Calculated properties

With PBE, we obtain for WHfO4 (space group No. 113) a density of 9.707 g/cm³, a mean distance to the nearest neighbour of 2.007 Å, a lattice constant a of 4.929 Å, a lattice constant c of 6.003 Å and a mean distance from Hf to its 6 nearest neighbours of 2.143 Å.